compound & system & theory & remark & in-plane IR intensity per cell (x + y) [km/mol] \\
\hline
low-cristobalite SiO$_{2}$(101) (single-silanol coverage: 4.9 nm⁻²) & band of the Hf-Cl stretch of Cl bonded to Hf (mixed with the motion of the slab's own bonds; 3 modes per cell) at the reacting site after the step Al-O-H* + HfCl4 → Al-O-HfCl3* + HCl (earlier: AlMe3 monomer binds at O-H and loses Me as CH4, then H2O replaces the grafted group's Me with OH, releasing CH4 (twice)), 1.6 nm² cell & PBEsol & not checked against measurements; the product may have lower forms; less sure, as it couples to atoms that were held; rough, from few k-points & 160 \\